Computed values

With r²SCAN on r²SCAN+rVV10 geometries, we obtain for a freestanding Hf0.5Zr0.5O2 membrane with (110) faces and 8 cation layers, derived from the monoclinic P21/c polymorph (Hf/Zr alternating plane by plane, coverage of 3 added O (as peroxide) per 38 Å² on each face) (remark: not checked against measurements) a surface energy (mean of both faces, relative to the crystal and free O2 at 0 K) of 2.3 J/m², an energy relative to the bulk monoclinic (P21/c) phase and free O2 at 0 K of 675.4 meV per cation, an energy of the crystal that it was cut from relative to the bulk monoclinic (P21/c) phase of 0.3 meV per cation, an energy change from the bare film (per O added as a peroxide, taking up O2, negative if favorable) of 0.548 eV and a magnitude of the difference between its faces' vacuum levels of 0.50 eV.